Calculated properties

tetragonal CuCsC2 (space group P42/mmc)
functional: DFT-r2SCAN
mean electron mass: 0.48 electron masses

rhombohedral ordered LiMg0.5Hg2Cd0.5 (space group R-3m)
functional: DFT-r2SCAN
absorption of a small sphere in water (400 to 700 nm): 9.0 μm²/μm³
absorption of a small sphere in water (700 to 1350 nm): 1.5 μm²/μm³

monoclinic NiHf2Si2 (space group C2/m)
functional: DFT-r2SCAN
resistivity times mean free path along worst axis: 23.4 ×10⁻¹⁶ Ω m²

triclinic CuTlRbBr6 (space group P1)
functional: r²SCAN+rVV10
distance to the next valence band of its spin: 0.15 eV

rhombohedral Zr4YbS8 (space group R-3m)
functional: DFT-r2SCAN
states at the Fermi level: 0.39 per eV per atom

MnHf5N6 (space group C2/m)
functional: DFT-r2SCAN
net moment: 0.00 μB per atom

Cs4SrMg3F12 (space group R-3m)
functional: r²SCAN shifted to the HSE06 gap
onset of direct absorption at 1 per μm: 9.12 eV
computed onset above band gap: 0.16 eV
onset of direct absorption at 10 per μm: 9.99 eV
direct absorption at 589 nm: 0.00 per μm
efficiency of an ideal solar cell 0.5 μm thick by direct absorption: 0.0 %

BaPtAs (space group P213)
functional: r²SCAN+rVV10
bulk modulus: 81 GPa